Formula  Space group  Theory  E_form [eV atom⁻¹]
ErRh3C  Pm-3m, #221  SevenNet-l3i5 (machine-learned potential)  -0.57
ordered Cd0.25Hg0.25Zn0.5Te  P3m1, #156  PBEsol  -0.31